Calculated properties

## O interstitial solute at the Sigma 3 (111) symmetric tilt grain boundary with [1-10] tilt axis in CsCl-type NiAl, most favorable interstitial site, 1 solute per 0.57 nm² of boundary
r²SCAN results
remark: not checked against measurements
segregation energy from an interstitial site in bulk NiAl (negative if bound): -1.41 eV

## interstitial F at the coincidence interface of NiAl(110) with bcc Ta(110), interfacial solute density of one atom per 0.70 nm², 2:3 surface cells in coincidence at 0°, tantalum layer strained by 0.1% and 0.1%
PBEsol results
remark: not checked against measurements; an idealized interface, with no sites tried inside the Ta
segregation energy from an interstitial site in bulk NiAl (negative if bound) (most stable site): -2.43 eV

## carbon interstitial at the coincident-site interface joining NiAl(110) to the Si-terminated 3C-SiC(111) face, interfacial solute density of one atom per 1.16 nm², 10:14 surface cells in coincidence at 10.9°, SiC side strained by 1.4% and -0.6%
PBEsol results
remark: not checked against measurements; an idealized interface, with no sites tried inside the SiC
segregation energy from an interstitial site in bulk NiAl (negative if bound) (most stable site): -2.04 eV

## interstitial N at the coincidence interface of NiAl(110) with Ru(0001), one solute atom per 0.93 nm², matched at 8:15 surface cells, rotated by 30°, Ru strained by -0.2% and -2.2%
PBEsol results
remark: not checked against measurements; an idealized interface, with no sites tried inside the Ru
segregation energy from an interstitial site in bulk NiAl (negative if bound) (most stable site): -1.13 eV